Simulation summary

We ran AM05 on ZrNiGe4 [P4/mmm] (+2% biaxial strain in the (001) plane, other dimensions held) and found that its calculated energy band gap is 0.00 eV. We ran HSE06 on In2Al2As3Sb [Fmm2] (on the lattice of In2Ga2As3Sb) and found that its calculated energy band gap is 1.16 eV. When Ca2Se3 [P-1] (on the lattice of Ba2Se3) is calculated with r2SCANh, the calculated energy band gap is 1.59 eV. We ran HSE06 on tetragonal Sn4GeTe5 [#79] (+2% (001) biaxial strain) and found that its calculated energy band gap is 0.82 eV. When monoclinic C2H6Cl2SSe [#4] is calculated with mBEEF, the calculated energy band gap is 3.21 eV. We ran HSE06 on trigonal InAl5As3P3 [#156] (at 6 GPa) and found that its calculated energy band gap is 1.03 eV. We ran GW (G0W0@PBEsol) on cassiterite (tin dioxide) (+2.25% shear deformation between [110] and [001]) and found that its calculated energy band gap is 2.68 eV. As measured, SnO2 (P42/mnm) has a band gap of 3.5 eV (n-type electrode). When rhombohedral MgAlInGeO6 [#146] (in the MgAlInSnO6 lattice) is calculated with PBE0, the calculated energy band gap is 4.89 eV. We ran HSE06 on orthorhombic V2SSe3 [#31] (+1.5% (001) biaxial strain) and found that its calculated energy band gap is 0.00 eV. We ran BEEF-vdW on VTe2 [P63mc] (+0.75% biaxial strain in the (0001) plane) and found that its calculated energy band gap is 0.00 eV. When orthorhombic LiNCO [#63] is calculated with DD-PBE0, the calculated energy band gap is 8.69 eV. We ran HSE06 on trigonal MoSnO2 [#156] and found that its calculated energy band gap is 0.00 eV. We ran HSE06 on orthorhombic Cs2PdS2 [#36] and found that its calculated energy band gap is 2.24 eV. When monoclinic Cd3AsCl3 [#6] is calculated with optB88-vdW, the calculated energy band gap is 0.69 eV. When tetragonal KRb3Li4Te4 [#107] (-1.5% (001) biaxial strain) is calculated with N12, the calculated energy band gap is 2.12 eV. We ran DSH on rock-salt yttrium nitride [#225] (+2.25% shear deformation between [001] and [110]) and found that its calculated energy band gap is 1.13 eV. In the lab, unstrained YN (Fm-3m) shows a band gap of 1.5 eV.